Calculated properties

1. InGaZnO4 (amorphous, low density, 4.75 g/cm³), In atom (bonded to 6 O; 3.77 Å from the defect) at interstitial H (charge -1; as a hydroxyl; nearest metals In at 2.5 Å, Zn at 2.5 Å, In at 2.8 Å, Ga at 2.9 Å and In at 3.0 Å): r2SCAN (remark: not checked against measurements; a learned potential made the glass; metals trap two of the electrons, and in HSE06 such forms are almost never as stable as charge +1; without the cell's charged background, about 0.2 eV higher per unit of positive charge; with the core hole its sign may differ) ΔEB(In 1s, initial state) with respect to the pristine-film In average -0.37 eV, initial-state ΔBE(In 1s) vs. the same atom without the defect -0.09 eV